We ran rVV10 on monoclinic PdNb$_2$S$_2$Se$_4$ (space group C2/m, no. 12) and found that its formation energy is -0.75 eV per atom.
We ran SOGGA on tetragonal Cs$_3$PtO$_4$ (space group I4/mmm, no. 139) (remark: doubtful: it includes the strain energy of another functional's geometry) and found that its formation energy is -1.04 eV per atom.
When Mg4PdZn2 (space group R-3m) is calculated with HSE06 hybrid DFT (remark: doubtful: it includes the strain energy of another functional's geometry), the formation energy is -0.27 eV per atom.
When a 2D form of monoclinic Zr$_2$Sn$_3$S$_7$Se$_3$ (space group Cm, no. 8) (1-layer-thick film) is calculated with MACE-MPA-0+D3(BJ) (machine-learned potential), the formation energy is -0.81 eV per atom.
We ran r2SCAN meta-GGA on monoclinic CuMgP$_2$O$_7$ (space group C2/c, no. 15) and found that its formation energy is -2.33 eV per atom.
We ran r²SCAN+SOC on tetragonal RuPt$_5$ (space group P4/mmm, no. 123) and found that its formation energy is 0.00 eV per atom.
We ran GGA-PBEsol on orthorhombic Ni$_5$Si (space group Cmmm, no. 65) and found that its formation energy is -0.33 eV per atom.
When monoclinic Sn$_2$SbAsSTe$_4$ (space group C2/m, no. 12) is calculated with DFT-LDA (remark: doubtful: it includes the strain energy of another functional's geometry), the formation energy is -0.21 eV per atom.
When monoclinic Sn$_2$GeSi$_4$C$_3$ (space group Cm, no. 8) is calculated with r2SCAN meta-GGA, the formation energy is 0.32 eV per atom.
We ran HSE06 hybrid DFT on monoclinic ordered Sr$_2$ZnSb$_{1.5}$P$_{0.5}$ (space group Cm, no. 8) and found that its formation energy is -0.96 eV per atom.
When tetragonal AuTlS$_2$ (space group P4/mbm, no. 127) is calculated with vdW-DF-cx (remark: doubtful: it includes the strain energy of another functional's geometry), the formation energy is -0.21 eV per atom.
We ran GGA-PBEsol on cubic Co$_{21}$Ga$_2$B$_6$ (space group Fm$\bar{3}$m, no. 225) and found that its formation energy is -0.24 eV per atom.